| formula | system | method | remark | result |
|---|---|---|---|---|
| Cu (100), bare | tricarbonyl(trimethylenemethane)ruthenium adsorbed on a full inhibitor layer of (dimethylamino)trimethylsilane (bound by SiMe3(NMe2) → SiC5H14N* + ½ H2; 2.0 per nm²), less one molecule per cell,, 1.01 nm² cell, gas at 10 Pa | transition-state theory on optB88-vdW//r2SCAN+rVV10 | not checked against measurements; with estimated vibrations | log10 of the equilibrium fractional coverage by the intact molecule at 250 °C, ignoring reactions -5.1 |
| bare TiN(100) | bis(ethylcyclopentadienyl)ruthenium adsorbed on a full inhibitor layer of methanesulfonic acid (bound by MeSO3H → CH3SO3* + ½ H2; 5.6 per nm²), 1.78 nm² cell | transition-state theory on optB88-vdW//r2SCAN+rVV10 | not checked against measurements; with estimated vibrations | activation energy for molecular desorption from the Arrhenius equation at 250 °C 0.75 eV; log10 of the rate constant for non-dissociative desorption in s⁻¹ at 150 °C 9.3; log10 of the rate constant for non-dissociative desorption in s⁻¹ at 250 °C 11.0; log10 of the rate constant for non-dissociative desorption in s⁻¹ at 350 °C 12.2 |